DFT results

Ir(111) surface, no adsorbates or surface termination groups, reaction Mo(CO)6 → Mo(CO)5* + CO* (dissociative adsorption), 1.02 nm² cell
functional: rev-vdW-DF2//r2SCAN+rVV10
remark: not checked against measurements
reaction energy (from the separated reactants to the product, at the best site found): -3.25 eV

CH3CH2OH* dissociation to CH3CH2O* + H* on PF3/Rh(111) with 3.0 PF3 species/nm², 1.01 nm² cell
functional: r2SCAN+rVV10//rev-vdW-DF2
remark: not checked against measurements; the slab's lower magnetic state isn't used
reaction energy (each species adsorbed separately): -0.28 eV

hydroxylated α-cristobalite SiO2(101) (single silanols, 4.9 OH/nm²), reaction O-Al(NMe2)2* + NH3 → O-Al(NH2)(NMe2)* + HNMe2 (co-reactant's ligand exchange; following O-H* + Al(NMe2)3 → O-Al(NMe2)2* + HNMe2; the grafted Al is bonded to one O and one OH of the surface), 1.63 nm² cell
functional: HSE06-D3(BJ)//r2SCAN+rVV10
remark: not checked against measurements
reaction energy (from the separated reactants to the separated products): 0.77 eV
reaction energy (from the separated reactants to the separated products, at the best site found): -0.02 eV
reaction energy (from the separated reactants to the adsorbed products, before desorption): -1.10 eV
desorption energy of the gaseous product: 1.87 eV

bare Si(111)-(2×2) surface with adatoms, reaction Si2Cl6(g) → SiCl3* + SiCl3* (dissociative adsorption; SiCl3 goes to the Si rest atom and SiCl3 to the Si adatom) at an adatom and the nearest rest atom (bare Si and bare Si), 1.54 nm² cell
functional: r2SCAN+rVV10
remark: not checked against measurements
reaction energy (from the separated reactants to the product): -2.53 eV

decomposition CHNH2* → NH2* + CH* on θ-CuAl2(101) with Al/Cu termination
functional: r2SCAN+rVV10//rev-vdW-DF2
remark: not checked against measurements
reaction energy (each species adsorbed separately): -0.83 eV

CHCHCCHCHCHC* → CHCCHCHCHC* + CH* step on the Ni/Si-terminated NiSi(010) slab (bulk axes ordered b < a < c)
functional: RPBE//rev-vdW-DF2
remark: not checked against measurements; the surface itself rearranges
reaction energy (each species adsorbed separately): 0.36 eV

reaction Al(acac)(CH3)2* → Al(acac)(CH3)* + CH3* on Al/Ru-terminated RuAl(110), acac: acetylacetonate
functional: rev-vdW-DF2
remark: this method puts whole depositions too far uphill
reaction energy (each species adsorbed separately): -0.14 eV

the reaction CH2CCH2* → CH2CCH* + H* on Hf/N-terminated HfN(100)
functional: r2SCAN+rVV10//rev-vdW-DF2
remark: not checked against measurements
reaction energy (each species adsorbed separately): 0.17 eV

*CH2CHNCH2 → *CH2CHNCH + *H on NiAl(100) (Al-terminated)
functional: r2SCAN+rVV10//rev-vdW-DF2
remark: not checked against measurements
reaction energy (each species adsorbed separately): 0.39 eV

otherwise clean 2×1 surface of fully strained Si0.5Ge0.5(001) on Si, in-plane strain −2.0%, reaction AsH* → As* + H* (decomposition of an adsorbed fragment; the group's H moves to a surface Si atom that is two bonds from its site) bridging the two atoms of one dimer (Si and Si), 2.36 nm² cell
functional: RPBE//r2SCAN+rVV10
remark: not checked against measurements; one random arrangement of the alloy
reaction energy: -0.08 eV

MoO2I* dissociation to MoOI* and O* on Mo/Si-terminated t-MoSi2(110)
functional: rev-vdW-DF2
remark: this method puts whole depositions too far uphill
reaction energy (each species adsorbed separately): -0.06 eV

otherwise adsorbate-free Ge(001)-2×1 at −1.5% in-plane strain, reaction SiH3* → SiH2* + H* (decomposition of an adsorbed fragment; the group's H moves to a surface Ge atom that is two bonds from its site, and its Si atom bonds to a surface Ge atom that is two bonds from its site) at the two atoms of one dimer (Ge-SiH3 and Ge-H), 2.48 nm² cell
functional: r2SCAN+rVV10
remark: not checked against measurements
reaction energy (to the product, at the best site found): -0.28 eV